First-principles data

Sc6As5Se (space group C2/m), neutral selenium antisite on the arsenic site (site 3 of 3), 36-atom supercell, referenced to the pure elements
functional: hybrid DFT (HSE06)
remark: doubtful: it includes the strain energy of another functional's geometry
formation energy: -0.51 eV

CsBeBr3 (space group R3m), neutral Cs vacancy, 35-atom cell, from the pure elements
functional: DFT (r2SCAN)
remark: doubtful: it includes the strain energy of another functional's geometry
formation energy: 5.60 eV